Simulation summary

At the HSE06 hybrid DFT level, a Ta-on-Ti substitution (14-fold site) in hexagonal Ti6Ga2C in P-62m (1 out of 18) shows a DOS near EF (about ±0.4 eV) of 0.442 states/eV per atom.

According to r2SCAN+SOC, a Mg-on-Na substitution in hexagonal Na2LiAu3 in P63/mmc (1 out of 12) has a DOS near EF (about ±0.4 eV) of 0.261 states/eV per atom.

At the HSE06 hybrid DFT level, monoclinic YScTe3 in P21/m shows a min. internuclear distance of 2.889 angstrom.

According to DFT-LDA, orthorhombic AgNbS3 in Cmcm has a calculated bandgap of 0.00 eV.

According to r2SCAN meta-GGA, a neutral C vacancy (site 3 of 6) in GeSiC3 in Cm (30-atom cell) has a mean radial shift ⟨Δr⟩ of the defect's first neighbours (negative if inward) of 0.227 angstrom and a maximum host-atom displacement Δr_max of 1.650 angstrom.

At the DFT (PBEsol) level, orthorhombic TiCoAl in Cmcm shows a DOS near EF (about ±0.2 eV) of 0.699 states/eV per atom.

At the DFT (PBEsol) level, monoclinic CoCu5Al4 (010) in C2/m (film 4.0 angstroms in thickness) shows a total magnetic moment per atom of 0.08 Bohr magnetons per atom.

At the TASK level, orthorhombic BeCd2SeTe2 (010) in Imm2 (film 8.5 angstroms in thickness) shows an electron affinity of 2.81 eV.